[HSE06 + transition-state theory with r²SCAN prefactors] amorphous indium gallium magnesium oxide (In:Ga:Mg = 1:1:1 in atomic ratio) with interstitial hydrogen, mean over samples (remark: a learned potential made the glass; the activation energy is too high, to judge by measurements on In-Ga-Zn oxides): log10 of the defect diffusion coefficient in cm²/s at 100 °C, with the Fermi level at the CBM and trapping at charge -1 = -20.0, log10 of the defect diffusion coefficient in cm²/s at 200 °C, with the Fermi level at the CBM and trapping at charge -1 = -16.0, log10 of the defect diffusion coefficient in cm²/s at 300 °C, with the Fermi level at the CBM and trapping at charge -1 = -13.3, log10 of the defect diffusion coefficient in cm²/s at 400 °C, with the Fermi level at the CBM and trapping at charge -1 = -11.5
[ωB97M-V//r²SCAN+rVV10] amorphous SiO2 (4.1 OH/nm²), etch step (*O)2SiF(OH) + HF(g) + NH3(g) → (*O)2SiF2 + H2O(g) + NH3(g) (HF replacing OH, with NH3 as the proton's relay), at a site where one Si atom starts bonded to F at 1.59, O at 1.59, O at 1.61, O at 1.63 Å, 1.45 nm² cell (remark: not checked against measurements; a proton is already shared or passed in the adsorbed state; one patch of a glass that a learned potential made; one site of one small amorphous model; the reference surface relaxed to a lower form; the surface is metastable, as it has a lower form): joint adsorption energy of both molecules prior to reaction, with negative values for bound states = -1.48 eV
[RPBE//rev-vdW-DF2] reaction Co(tmeda)Cl2* → CoCl2* + tmeda* on Co/Si-terminated CoSi(100) precovered with 6.4 Cl per nm², 1.56 nm² cell, tmeda: tetramethylethylenediamine (remark: the barrier may be far too high, as the path may not begin at the reactant's lowest pose; any barrier to entering the layer is left out; only an estimate, as no saddle converged): transition-state energy referenced to the vapor-phase reactant = 2.07 eV
[r²SCAN+rVV10] dimerized (100) face of Si0.5Ge0.5, each dimer carrying OH on its silicon atom and H on its germanium atom, with the OH groups zigzagging from side to side along the row, surface Si atom (bonded to O and Si, and to 2 O of the adsorbate; 1.1 Å below the adsorbate-free surface's top heavy atom) beside reacted RuO4 (split into O2Ru (on Ge and Si), O (on Si) and O (on Ge and Si)), coverage 0.82 per nm² (remark: one random arrangement of the alloy; other products may be lower): Si–O bond length = 1.63 angstrom, Si-Si bond distance = 2.29 angstrom, shortest Si–O_ads bond distance = 1.62 angstrom, longest Si–O bond length to the adsorbate = 1.69 angstrom
[a mean-field microkinetic model on RPBE//rev-vdW-DF2 (worse than guessing on published processes)] thermal ALD of TiSi2 on Si/Ti-terminated C54-TiSi2(131) (axes a < b < c) from Ti(CH3)2Cp2, then SiHCl3, then H2, doses: 10 Pa for 2 s then 100 Pa for 10 s then 100 Pa for 10 s, with 5 s purges (remark: this model missed its lab check; the model has no sink for the precursor's carbon, so any that stays limits growth; some by-products' volatility is assumed; no growth of TiSi2, with solid SiC favoured; that may be false, as this functional puts deposition too far uphill): net growth per cycle (GPC) of Si at 200 °C = 0.00 atoms/nm², net growth per cycle (GPC) of Ti at 200 °C = 0.00 atoms/nm², net growth per cycle (GPC) of Si at 300 °C = 0.0064 atoms/nm², net growth per cycle (GPC) of Ti at 300 °C = 0.00 atoms/nm², net growth per cycle (GPC) of Si at 400 °C = 0.00 atoms/nm², net growth per cycle (GPC) of Ti at 400 °C = 0.00 atoms/nm²
[ωB97M-V/C-PCM//B3LYP-D4] reaction of the F⁻ anion with TaO(OH)2–OTaO(OH)2 (model compound for Ta2O5) that cleaves the Ta–O linkage in water, 1 further explicit water, etchant at 1 mol/L, a path on which the metal first binds the new group (remark: this method missed its lab check; the metal has fewer neighbors than in many solids, so may react far more easily than its film; the metal may hold too few waters; with so few waters the barrier may be far off; ωB97M-V's barriers on metals are below measured ones; forms with a further bridge, which can be much lower, were left out): Gibbs free energy barrier at 25 °C (largest rise from the reactants or any preceding minimum) = 64.5 kJ mol⁻¹, decadic logarithm of the Eyring–Polanyi rate per bond in s⁻¹ at 25 °C with etchant at 1 mol dm⁻³ = 1.5
[rev-vdW-DF2] amorphous InGaZnO4 with 6.9 OH per nm², band of the Si-O stretch of O bonded to Ga and Si (mixed with the Ga-O stretch of O bonded to Ga and Si; one mode per cell) at the reacting site before the step O-SiH2(NHtBu)* + H2O → O-SiH2(OH)* + tBuNH2 (earlier: SiH2(NHtBu)2 binds at O-H and loses NHtBu as tBuNH2), 1.2 nm² cell (remark: not checked against measurements; one small patch, and a learned potential made the glass): absolute IR intensity A per cell (E-field perpendicular to the surface) = 13 km/mol
[LC-ωPBE-D3(BJ)/SMD//B3LYP-D4] aqueous Zr-O scission with HF as the etching species (Zr(OH)3-OZr(OH)3 cluster for ZrO2), 6 further explicit waters, etchant at 1 mol/L, a path on which the metal first binds the new group (remark: this method missed its lab check; includes the metal's uptake of water; the metal may hold too few waters; forms with a further bridge, which can be much lower, were left out): Gibbs free energy of association of the separated reactants into the reactant complex at 25 °C = -105.2 kJ mol⁻¹, free energy of the Zr–F bond-forming transition state TS1 relative to the isolated reactants at 25 °C = -71.6 kJ mol⁻¹, ΔG of the first intermediate (bond unbroken, new non-aqua ligand on the metal) vs. separated reactants at 25 °C = -128.7 kJ mol⁻¹, Gibbs free energy change from the isolated reactants to the second transition state (involving 2 H transfers) at 25 °C = -105.8 kJ mol⁻¹, Gibbs energy of the 2nd intermediate with respect to the infinitely separated reactants at 25 °C (bond retained, new group other than water coordinated to the metal) = -134.1 kJ mol⁻¹, Gibbs energy ΔG of transition state 3 (involving 2 hydrogen transfers) at 25 °C referenced to the reactants at infinite separation = -91.2 kJ mol⁻¹
[rev-vdW-DF2] HCOOH* → HCO* + OH* on Mo(321) precovered with 6.3 Br atoms/nm², 1.11 nm² cell (remark: this method missed its lab check on clean surfaces' barriers; any barrier to entering the layer is left out): transition-state energy referenced to the vapor-phase reactant = -0.67 eV
[rev-vdW-DF2//r²SCAN+rVV10] Ge(100)-(2×1):H with one H per dimer atom, etch step (*Ge)2(*GeH)GeF + H2O(g) → (*Ge)2GeF(OH) + *GeH2 (H2O breaking the Ge-Ge dimer bond), 1.28 nm² cell (remark: not checked against measurements): reactant adsorption energy (negative if bound) = -0.42 eV
[r²SCAN+rVV10] bare rutile TiO2(110), band of the symmetric Mo-O stretch of O bonded to Mo and two Ti (mixed with the Mo-O stretch of O bonded to Mo and Ti; one mode per cell) at the reacting site after the step MoO2Cl2 → MoO2Cl* + Cl*, 1.1 nm² cell (remark: not checked against measurements; the product may have lower forms; less sure, as it couples to atoms that were held): absolute IR intensity A per cell (E-field perpendicular to the surface) = 39 km/mol
[RPBE//rev-vdW-DF2] the reaction Si2Cl6* → SiCl2SiCl3* + Cl* on Si-terminated CoSi2(111) precovered with 8.1 Cl per nm², 1.12 nm² cell (remark: the saddle has no imaginary mode on a rigid slab; the surface itself rearranges; the layer rearranges into a higher form than its reference, and a lower one may exist; the saddle is mainly another motion than the bond's breaking): transition-state energy referenced to the vapor-phase reactant = 5.64 eV, change in apparent activation energy relative to the clean surface, both measured from the gas phase = 3.94 eV
[HSE06 hybrid DFT] monoclinic HfO2 (P21/c), C-for-O substitution adjacent to a La-for-Hf substitution (CO–LaHf), on the O site with 3 Hf neighbours at a mean 2.08 Å, net spin 2 μB at charge +1 and 1 μB at charge 0, in a metastable form at charge 0 (remark: it has rearranged away from the named sites; one charge is never the lowest (negative U); such barriers missed their lab check, and real ones can be far lower): classical thermal barrier for electron capture from the 1D configuration-coordinate model, starting charge state +1 = 0.94 eV, Marcus barrier for electron capture in charge state +1 = 0.48 eV
[ωB97X-D3(BJ)] product complex of the gas-phase ligand exchange Pt(CH3)2(cod) + Al(C2H5)3 → Pt(C2H5)(CH3)(cod) + Al(C2H5)2(CH3), singlet; cod: 1,5-cyclooctadiene: entropy change from the isolated reactants at 298 K and 1 bar = -204.2 J/(mol K), Pt···Al separation in the additional bonding contact between the reactants = 2.74 angstrom, Mayer bond index of the additional Pt–Al bond joining the two reactants = 0.25, total Hirshfeld charge of the reactant 1 fragment = 0.21 e
[optB88-vdW//rev-vdW-DF2] Rh(hfac)(CO)2 adsorbed on Rh(211) precovered with 11.2 B per nm², 1.78 nm² cell, hfac: hexafluoroacetylacetonate (remark: the same calculation in rev-vdW-DF2 missed its lab check on clean surfaces; it binds differently on the clean surface): change in adsorption energy relative to the clean surface (positive = weaker binding) = 0.67 eV
[binary-encounter-Bethe (BEB) theory on G0W0 levels//ωB97X-D3(BJ)] gaseous Hf(vinyl)4, name: tetravinylhafnium (remark: not checked against measurements): Maxwell-averaged electron ionisation rate coefficient ⟨σv⟩ at Te = 2 eV = 1e-15 m³/s, Maxwell-averaged electron ionisation rate coefficient ⟨σv⟩ at Te = 3 eV = 7.5e-15 m³/s, Maxwell-averaged electron ionisation rate coefficient ⟨σv⟩ at Te = 5 eV = 4.4e-14 m³/s, Maxwell-averaged electron ionisation rate coefficient ⟨σv⟩ at Te = 10 eV = 2.1e-13 m³/s
[ωB97X-D3(BJ)] homogeneous gas-phase protolytic reaction between WF6 and PH3 producing W(PH2)F5 and HF: reaction entropy change ΔS at 298 K and a pressure of 1 bar = 21.9 J/(mol K), ΔZPE_rxn = 1.9 kJ mol⁻¹
[ωB97M-V/SMD//B3LYP-D4] H3PO4-assisted hydrolysis of the Si–N bond in the silicon nitride cluster model Si(NH2)3-NHSiH3 in aqueous solution, 3 further explicit waters, etchant at 1 mol/L, associative path (remark: this method missed its lab check): ΔG(TS4) vs. separated reactants (H transfer, 25 °C) = -27.0 kJ mol⁻¹, ΔG of TS5 (Si–N cleavage) vs. separated reactants at 25 °C = -27.9 kJ mol⁻¹
[PBEsol ΔSCF on r²SCAN+rVV10 geometries] p(2×2) asymmetric-dimer reconstruction of clean Si(100), Cl atom (in Cl3Si; bonded to Si; one of 3 alike) of the adsorbed product of the step SiCl3* → SiCl2* + Cl* (earlier: Si2Cl6 dissociates at its bond to SiCl3; SiCl3 = trichlorosilyl), coverage 0.85 per nm² (remark: its lab check passed, but had no case like this; the product may have lower forms): Cl 2p3/2 binding energy (referenced to the vacuum level of the adsorbate-free surface, calibrated to one measured line) = 204.58 eV
[harmonic transition-state theory on rev-vdW-DF2] reaction Ir(C2H4)2(Cp)* → Ir(C2H4)(Cp)* + C2H4* on Ir(111) precovered with 5.0 O per nm², 1.61 nm² cell (remark: this method missed its lab check on clean surfaces' barriers; may be too fast, as any rise to the separated fragments isn't counted): log10 of the forward rate coefficient in s⁻¹ at 200 °C = 1.1, log10 of the forward rate coefficient in s⁻¹ at 300 °C = 3.5, log10 of the forward rate coefficient in s⁻¹ at 400 °C = 5.2
[optB88-vdW//rev-vdW-DF2] the reaction RhF4* → RhF3* + F* on Al/Rh-terminated RhAl(110) precovered with 7.9 C per nm², 1.01 nm² cell (remark: the same calculation in rev-vdW-DF2 missed its lab check on clean surfaces' barriers; the layer has a lower arrangement that the search missed; the surface itself rearranges; counts from the reactant's rearranged layer; may include a further rebuilding of the surface; the layer is metastable; no saddle was found on the path; further bonds break past the saddle): shift in the gas-referenced energy maximum of the proposed path relative to the clean surface = -2.75 eV
[r²SCAN+rVV10] β-Si3N4(0001) with respective NH2 and NH surface densities of 6.0 and 6.0 nm⁻², reaction Ta-N-H* + BCl3 → Ta-N-BCl2* + HCl (next cycle's ligand exchange; following N-H* + TaCl5 → N-TaCl4* + HCl and then N-TaCl4* + NH3 → N-TaCl3(NH2)* + HCl and then N-TaCl3(NH2)* + NH3 → N-TaCl2(NH2)2* + HCl and then N-TaCl2(NH2)2* + NH3 → N-TaCl(NH2)3* + HCl and then N-TaCl(NH2)3* + NH3 → N-Ta(NH2)4* + HCl; the grafted Ta is bonded to one NH of the surface), 1.50 nm² cell: zero-point energy correction to the activation barrier from the adsorbed state = -0.07 eV, ZPE contribution to the barrier height measured from the separated reactants = -0.04 eV, zero-point energy correction to the adsorption energy before reaction = 0.03 eV, zero-point energy correction to the reaction energy (separated reactants to separated products) = -0.09 eV
[HSE06 on r²SCAN+rVV10 geometries] orthorhombic antipolar HfO2 (space group No. 61, Pbca) containing barium on 6.25% and niobium on 12.5% of its cation sites, stress-free, one quasi-random Hf26Nb4Ba2O64 cell (remark: not checked against measurements): theoretical VBM–CBM gap (counting any defect levels) = 3.7 eV
[r2SCAN meta-GGA] amorphous gallium zinc oxide with an atomic Ga:Zn ratio of 2:1, O atom (bonded to 3 Ga; 2.82 Å from the defect) at an O vacancy holding one H (charge +1; as H on metal; the missing O was bonded to 2 Ga and 1 Zn; nearest metals Ga at 1.6 Å, Zn at 2.4 Å, Ga at 2.4 Å, Ga at 3.1 Å and Ga at 3.1 Å) (remark: not checked against measurements; a learned potential made the glass; without the cell's charged background, about 0.2 eV higher per unit of positive charge; with the core hole its sign may differ): initial-state O 1s core-level binding energy shift relative to the O average in the defect-free film = 0.62 eV, initial-state O 1s core-level shift (CLS) from the same atom's binding energy in the pristine structure = 0.14 eV
[RPBE//rev-vdW-DF2] reaction Ru(C2H5)Cp(CO)2* → Ru(C2H5)Cp(CO)* + CO* on Ru(0001) precovered with 5.0 O per nm², 1.59 nm² cell: transition-state energy referenced to the vapor-phase reactant = 0.35 eV, change in apparent activation energy relative to the clean surface, both measured from the gas phase = 0.64 eV
[r2SCAN meta-GGA] amorphous oxide with a metal composition of In:Ga:Zn = 2:3:1, O atom (bonded to 2 Ga; 3.46 Å from the defect) at interstitial H (charge -1; as a hydroxyl; nearest metals Ga at 2.3 Å, Zn at 2.5 Å, In at 2.6 Å, Ga at 3.1 Å and In at 3.1 Å) (remark: such values missed their lab check; a learned potential made the glass; metals trap two of the electrons, and in HSE06 such forms are almost never as stable as charge +1; includes a lasting rearrangement of the glass): ¹⁷O quadrupolar coupling constant C_Q = -5.95 MHz, η (EFG) = 0.74
[r2SCAN meta-GGA] GaAs (F-43m), Cd substituting for Ga at the As core of a 90° Shockley partial, Burgers vector 1/6⟨112⟩, line along ⟨110⟩, glide plane (111), core structure: glide set, with the double-period reconstruction, one defect per 16.0 Å of line (remark: this method missed its lab check in Si; includes the potential of a charged line, which depends on the cell): dislocation binding energy of the defect with charge -1, positive if attractive = 0.73 eV
[BEEF-vdW on rev-vdW-DF2 geometries] bare rutile SnO2(110), ordered monolayer of the phosphonic acid C4H11O3P (R-PO(OH)2 → RPO3H* + H*, R = butyl, H* on a surface anion) (remark: not checked against measurements; sensitive to the slab's thickness; a small difference, which magnifies errors; at one density or more, a proton has passed between the heads, so the equation gives their average form; at one density or more, protons moved, so the layer isn't quite the equation's product): ΔE per added molecule (2.33 → 3.11 molecules/nm², ΔE < 0 favorable) = -1.9 eV
[DFT (PBEsol)] wurtzite AlN (P63mc), Ta-for-Al substitution (TaAl), charge +1, 1 unpaired electron (remark: from a small supercell, whose images affect the defect strongly): distance between Ta and its 2 nearest N neighbours = 1.96 angstrom, interatomic distance r(Ta–N) to the 3rd closest N atom = 2.02 angstrom, 4th shortest Ta–N interatomic distance = 2.07 angstrom
[LAK on r²SCAN geometries] amorphous Ga-Zn oxide (Ga:Zn = 1:5), O atom (bonded to 1 Ga and 3 Zn; 2.83 Å from the defect) at interstitial H (charge -1; as H on metal; nearest metals Zn at 1.6 Å, Zn at 1.7 Å, Ga at 3.3 Å, Zn at 3.4 Å and Zn at 3.5 Å) (remark: such values missed their lab check; a learned potential made the glass; usually not the lowest form at this charge; includes a lasting rearrangement of the glass): ¹⁷O quadrupolar coupling constant C_Q = -2.85 MHz
[RPBE//rev-vdW-DF2] Cl abstraction from adsorbed SiCl2N(C(CH3)(NCH3))(CH3), giving SiClN(C(CH3)(NCH3))(CH3)* and Cl*, on Ni/Si-terminated NiSi(010) (axes b < a < c): activation energy from the adsorbed reactant = 0.17 eV
[PBEsol at r²SCAN's lattice] 4H-SiC (P63mc), Mg-for-Si substitution adjacent to a P-for-C substitution (MgSi–PC), 4H polytype, charge 0, Cs but nearly C3v symmetry, local vibrational mode: the highest of 4, mostly of atoms other than the defect's Mg (remark: may lie within the host's longitudinal optical band): harmonic vibrational frequency = 943 1/cm